* beta-SO3 (P21/c): r²SCAN ρ 2.39 g/cm³, formation energy with respect to competing phases -186 meV per atom, E_coh per atom 3.99 eV/atom; vs expt.: density = 2.42 g/cm³ (asbestos-like form); SO3 (phase not stated): cohesive energy = 3.8369 eV per atom (298 K)
* hexagonal AlO₃Ti₆ (No. 194): GGA-PBEsol volume per atom 12.2 A^3/atom
* BaPdSnSe4 (I4/mcm): r²SCAN elastic shear modulus 11 GPa, Young's modulus of elasticity 29 GPa
* tetragonal CaF₅InORb₂ (No. 107): derived from HSE06, and from the study of self-trapping (r²SCAN, with the carrier's self-interaction removed), with any spin-orbit correction theoretical electron polaron level relative to the valence band maximum, with any spin-orbit correction to E_g 1.53 eV